Calculated properties

When the reaction B(C2H5)2* → BC2H5* + H* + C2H4(g) (β-hydride elimination; the group's β H atom goes to a surface Si atom that is two bonds from its site) at the two atoms of one dimer (Si-B(C2H5)2 and Si-H) on otherwise clean Si(001)-2×1 (2.36 nm² cell) is calculated with HSE06-D3(BJ)//r2SCAN+rVV10 (remark: not checked against measurements; its electronic state is in doubt), the reaction energy ΔEr to the isolated products is 2.58 eV.